With r²SCAN, we obtain for the point defect Bi(Cu) in infinite-layer CuCaO₂ (substituted fraction x = 1/8) a unit-cell parameter a of 3.903 Å, a lattice constant c of 3.196 Å, an average distance from the dopant site to its 4 nearest neighbors of 2.156 Å and a change in average atomic volume of 4.744 %.
With r2SCAN+D3(BJ), we obtain for the point defect Sn(Ga) (site 2 of 4) in GaInSe₂ [P3m1, No. 156] (x_Sn = 8.33%) (remark: doubtful) a total magnetization of the cell of 0.250 μ_B and a largest on-site spin moment of 0.049 μ_B.
Calculations on a neutral Si vacancy (next to 2 Ge, 3 Si and 5 W) in W2GeSi3 [Cmmm] (24-atom cell, from the pure elements) with r²SCAN (remark: doubtful: it includes the strain energy of another functional's geometry) yield an E_f of 2.23 eV.
Calculations on the neutral point defect V(N) in Ti₂CN [R-3m, No. 166] (supercell size: 28 atoms) with LDA yield a density of states N(E) averaged over approximately EF ± 0.4 eV of 0.291 states/eV per atom.